When Co3 Cu3 Pt2 (C222, no. 21) is calculated with MACE-MPA-0 (machine-learned potential) (remark: doubtful: the cell and its end members may not have kept one structure), the mixing energy relative to PtCu3 and PtCo3 in the I4/mmm structure is 96.10 meV atom⁻¹.